First-principles data

N on O's site near the interface of SiO2 on Si(001), z = 1.3 Å into a-SiO2 (z = 0 at interface 2), bonding neighbors: 2 Si by HISS (remark: one site in one model; includes a wider rearrangement of the stack; the same calculation in HSE06 missed its lab check) → transition level above valence band of Si (0/-1) 0.03 eV